Crystal & Space group & Case & Theory & Remark & Result \\
\hline
α-Al$_2$O$_3$ & - & interstitial In atom, at the energy minimum of the migration path & DFT-HSE06 & not checked against measurements & min eig(P$_{ij}$), elastic dipole tensor, q = +3, E$_F$ − E$_{VBM}$ = 0 (positive for expansion) 20.3 eV; median eigenvalue of P$_{ij}$ for q = +3 and E$_F$ = E$_v$ (positive = lattice expansion) 25.6 eV; largest principal elastic dipole component, q = +3, Fermi level referenced to and set at the VBM (positive sign for lattice dilation) 62.2 eV \\
the gas-phase dissociation RhCl2(OH) → RhCl2 + OH & - & - & CCSD(T)//ωB97X-D3(BJ) & not checked against measurements; some of this molecule's thresholds have a large triples correction; a ground state's spin is unsure & D_0 2.30 eV \\
α-cristobalite SiO$_2$(101) with 4.9 Q³ silanols/nm² & - & N atom (in C4H11N2, which has no bond to the surface; bonded to H and 2 C; donating an H bond to O; N-C 1.32 to 1.46 Å) of reacted N,N'-dimethylacetamidine (turned into C4H11N2 (with H from the slab, with no bond to the surface)), 0.61 nm⁻² coverage & PBEsol ΔSCF on r2SCAN+rVV10 geometries & its lab check passed, but had no case like this; other products may be lower & N 1s core ionization energy (relative to the vacuum level of the surface with no adsorbate, calibrated using one experimental peak) 405.80 eV \\
VS → V + S (gas phase) & - & - & ωB97M-V//ωB97X-D3(BJ) & not checked against measurements; a ground state's spin is unsure & D_0 4.10 eV \\
dissociation of adsorbed C$_2$H$_2$ into 2 adsorbed CH on Rh(211) & - & - & optB88-vdW//rev-vdW-DF2 & the same calculation in rev-vdW-DF2 missed its lab check; a much lower path may exist & energy barrier for the surface reaction from the adsorbed initial state 1.21 eV; transition-state energy relative to the gas-phase reactant -1.77 eV \\
NiSi2 & Fm-3m & free-standing 1.66 nm diameter [100] nanowire, 90 atoms per repeat, as Ni30Si60, 300 K, current along the wire & RPBE on rescaled r2SCAN geometries & not checked against measurements; the k-mesh may miscount a channel & ballistic-limit conductance (chemical potential shift Δμ = -0.2 eV) 11.3 G₀; ballistic-limit conductance (chemical potential shift Δμ = -0.1 eV) 9.83 G₀; ballistic-limit conductance (chemical potential shift Δμ = +0.1 eV) 9.82 G₀; ballistic-limit conductance (chemical potential shift Δμ = +0.2 eV) 9.98 G₀ \\
low-density a-InGaZnO$_4$ (ρ = 5.24 g/cm³) & - & Zn atom (bonded to 4 O; 3.80 Å from the defect) at interstitial H (charge -1; as H on metal; nearest metals Zn at 1.8 Å, In at 1.9 Å, In at 2.8 Å, Ga at 2.8 Å and In at 3.1 Å) & HSE06 on r2SCAN geometries & such values missed their lab check; a learned potential made the glass; usually not the lowest form at this charge & C_Q (e²qQ/h) of ⁶⁷Zn 26.6 MHz \\
W(110) with Ti on 1/4 of the lattice sites of the first layer & - & - & RPBE & the added element's arrangement is assumed & electron work function 4.5 eV \\
hexagonal GaN & P6$_3$mc & wurtzite-type, sheared along [-12-10] on (10-10) with the remaining stresses relaxed to zero & DFT-r2SCAN & - & d(Ga–N) of the most stretched bond at shear strain γ = 17.5% 1.989 Å; d(Ga–N) of the most stretched bond at shear strain γ = 21% 1.998 Å; d(Ga–N) of the most stretched bond at shear strain γ = 24.5% 2.008 Å; d(Ga–N) of the most stretched bond at shear strain γ = 28% 2.019 Å; d(Ga–N) of the most stretched bond at shear strain γ = 31.5% 2.027 Å \\
aqueous C3H12N2²⁺ & - & singlet, protonated at amine N ×2; ligand, in any protonation state: 1,3-diaminopropane & B3LYP-D4/C-PCM with no outer waters & - & length of the N–H bond to the most positive H atom 1.029 Å; zero point energy E$_{ZP}$ 442.6 kJ mol⁻¹ \\
orthorhombic NiSi & Pnma & complex of one Si atom on an Ni site and one Ni vacancy & PBEsol + transition-state theory with r2SCAN vibrations & the same calculation in r2SCAN missed its lab check on diffusion in compounds; a lower path may exist & log10 D$_d$ ∥ b (defect diffusivity in cm²/s, T = 300 °C) -19.5 \\
monoclinic HfO$_2$ & - & Zr-vacancy pair ($\mathrm{Zr_{Hf}}$–$\mathrm{V_{O}}$), charge 0, on the O site with 4 Hf at 2.14 to 2.25 Å, atom: O with 3 Hf at 2.16 to 2.21 Å and 1 Zr at 2.22 Å, 2.2 Å from the defect & r2SCAN ΔSCF & such values missed their lab check & ΔE$_B$(O 1s) relative to the same site in the perfect lattice 0.03 eV; O 1s core-level binding energy shift relative to the average over O sites in the perfect crystal 0.27 eV; initial-state O 1s binding-energy shift with respect to the corresponding site in the pristine crystal 0.14 eV; screening contribution to the O 1s binding-energy shift with respect to the corresponding site in the pristine crystal -0.11 eV \\
monoclinic ZrO$_2$ & - & interstitial Au atom & r2SCAN with HSE06 band edges & a lower state may be missing; the carriers may be the host's own; an unsure finite-size correction & zero-phonon transition energy for electron capture by the q = +3 defect 2.96 eV; lattice reorganization energy λ (e⁻ capture, initial q = +3) 1.22 eV; mean energy of the phonons coupled to electron capture by a center of charge +3 73 meV; HR factor S, lower limit (e⁻ capture, charge state +3) 16.7; classical barrier for electron capture by multiphonon emission at a center of charge +3 0.62 eV; spectral width of the emission at room temperature (e⁻ capture, initial q = +3) 0.75 eV \\
an O vacancy in amorphous In-Ga-Zn oxide (In:Ga:Zn = 3:1:2) & - & mean over 3 sites with 3 In around the O site & DFT-HSE06 & a learned potential made the glass; probably too shallow; leaves out levels buried in the valence band; some of its traps are shallow in r2SCAN, and may ionise in a larger cell & occupied defect-state KS energy minus CBM energy, charge 0 -1.32 eV \\
Al_Si in TiSi(210) (Si/Ti-terminated, site depth 5.0 Å) & - & axes b < c < a & rev-vdW-DF2 & - & Al height above the topmost atoms of the clean surface -4.96 Å; deviation of the aluminum atom from the regular lattice position 0.06 Å; distance between Al and the closest Si atom 2.42 Å; distance between Al and the closest Ti atom 2.59 Å; Bader effective charge of Al 0.25 e; largest host-lattice atomic displacement u$_{max}$ 0.09 Å \\
the reaction AlH(CH3)2I* + TiI3* → Al(CH3)2I* + TiHI3* on Al-terminated Al3Ti(110) & - & - & RPBE//rev-vdW-DF2 & this method puts whole depositions too far uphill; a bond is so stretched that an adsorbate may be little more than its pieces; an adsorbate has partly split & energy of reaction with all species adsorbed separately -0.24 eV \\
scandium-doped R3m InGaZnO$_4$ with a dopant concentration of 3.1×10²¹ cm⁻³ (25% of the zinc sites) & - & ordered uncharged dopants in a crystal with separate gallium and zinc layers, r2SCAN-optimized lattice of the undoped material, spin-orbit effects ignored & TASK on r2SCAN geometries & not checked against measurements & impurity potential seen by electrons 2.69 eV from E$_C$ at a crystal momentum transfer of 1.12 Å⁻¹ (rms matrix element × V$_{cell}$) 14 eV Å³ \\
non-crystalline HfO$_2$ layer over a non-crystalline InGaZn$_4$O$_7$ underlayer & - & Zn atom (bonded to 5 O at 1.97 to 2.30 Å; 6.1 Å into the amorphous InGaZn4O7 from the interface) in a stack & r2SCAN ΔSCF on HSE06 geometries & atoms' shifts narrowly missed their lab check; one small model of the interface & Zn 2p XPS peak shift towards higher binding energy from the average position inside the amorphous InGaZn$_4$O$_7$ -0.45 eV \\
monolayer Ga$_2$S$_3$ in the α-In$_2$Se$_3$ structure & - & -4% in-plane biaxial strain, coherent polarization reversal, lattice parameters held fixed & DFT-PBEsol & not checked against measurements & switching barrier 57.51 meV per 5-atom cell \\
amorphous phase of In-Ga-Zn-O with 4:2:3 cation stoichiometry & - & O atom (bonded to 2 In and 1 Zn; 3.82 Å from the defect) at interstitial H (charge +1; as a hydroxyl; nearest metals Zn at 2.5 Å, In at 2.6 Å, Ga at 2.6 Å, In at 3.3 Å and Ga at 3.4 Å) & DFT-r2SCAN & such values missed their lab check; a learned potential made the glass; includes a lasting rearrangement of the glass & oxygen-17 quadrupolar coupling C_Q -3.48 MHz; electric field gradient asymmetry parameter 0.70 \\
inward B diffusion at Ru(0001) & - & 1.7 B nm⁻², initial state: lowest-energy site ≤ 2.15 Å deep, final state: lowest-energy site 2.15–4.3 Å deep & r2SCAN+rVV10 on rescaled rev-vdW-DF2 geometries & not checked against measurements & overall classical barrier height (ZPE excluded) 2.71 eV \\
MoOI$_3$ adsorbed on the Mo(110) surface precovered with 14.3 × 10^14 Si atoms/cm² & - & cell cross-section 1.12 nm^2 & rev-vdW-DF2 & this method missed its lab check on clean surfaces; an adsorbed state may be short-lived & shift in adsorption energy vs. the clean surface (positive if weaker) 3.81 eV \\
gas-phase reaction Al(EtCp)I2 → AlI2 + EtCp & - & - & ωB97M(2)//PBE0-D3(BJ) & not checked against measurements & ΔH$_r$(T = 298 K) 329.1 kJ mol⁻¹ \\
electron-impact cracking of MoO$_2$I$_2$ gas to MoO$_2$I⁺ + I + 2e⁻ & - & - & B2GP-PLYP-D3(BJ)//ωB97X-D3(BJ) & not checked against measurements & 0 K thermochemical threshold energy 11.86 eV \\